First-principles data

Crystal & Symmetry & Case & Functional & Remark & Result \\
\hline
hafnium telluride HfTe2 & P-3m1, trigonal & sheet, N = 4 layers & LDA (VWN) & - & average DOS within approximately ±0.2 eV of the Fermi level 0.297 states/eV per atom \\
AlGaNP & R3m, rhombohedral & (11-20)-oriented surface, 5.2 Å thin film & DFT-r2SCAN & - & work function φ 4.6 eV \\
Ge3N8Si3 & R3, rhombohedral & neutral v_Ge center, vs. pure elements, 28 atoms/cell & TPSS & doubtful: it includes the strain energy of another functional's geometry & energy of formation 7.7 eV \\
hafnium titanium oxide HfTiO4 & P-42_1m, tetragonal & (100)-oriented surface, 9.4 Å thin film & DFT-PBEsol & - & surface energy 1.0 J/m^2 \\
cubic Rb2S & - & I_S center, 25% I-doped & DFT-PBEsol & - & length of lattice vector a 7.954 angstrom; average distance from the dopant site to its 8 nearest neighbors 3.689 angstrom; relative change in mean atomic volume 11.70 % \\
Zr2TaC3 & P-3m1 & (10-10) surface, 5.6 Å film & DFT-r2SCAN & - & surface energy 3.4 J/m^2 \\
rubidium potassium zinc fluoride RbKZn2F6 & Fm-3m, cubic & - & DFT-HSE06 & - & calculated band gap 6.1 eV \\
yttrium scandium indium nitride YSc2In2N5 & Cm, monoclinic & neutral v_N center (next to 1 In, 3 Sc and 2 Y), supercell size: 30 atoms & DFT-PBEsol & - & average nearest-neighbor outward relaxation at the defect site 0.058 angstrom; maximum host-atom displacement 0.181 angstrom \\